## clean CoSi2(111) surface with Si–Co–Si trilayer termination, surface Co atom (bonded to 7 Si, and to Si of the adsorbate; 0.4 Å below the adsorbate-free surface's top heavy atom) beside reacted SiBr4 (split into Br2Si (on Co and Si) and 2 × Br (on Co and Si)), adsorption density 0.91 nm⁻²
r2SCAN+rVV10 results
remark: other products may be lower
minimum Co–Si bond length: 2.20 Å
largest bonded Co–Si distance: 2.47 Å
substrate–adsorbate bond distance d(Co–Si): 2.23 Å